First-principles data

When an O atom (bonded to 2 In and 1 Ga; 2.99 Å from the defect) at an O vacancy (charge +2; the missing O was bonded to 1 In, 1 Ga and 1 Zn; nearest metals In at 2.4 Å, Zn at 2.5 Å, Ga at 3.0 Å, Ga at 3.4 Å and Zn at 3.8 Å) in low-density a-InGaZnO4 (ρ = 4.75 g/cm³) is calculated with r2SCAN (remark: such values missed their lab check; a learned potential made the glass; includes a lasting rearrangement of the glass), the C_Q (e²qQ/h) of ¹⁷O is 4.94 MHz and the EFG asymmetry parameter η is 0.83.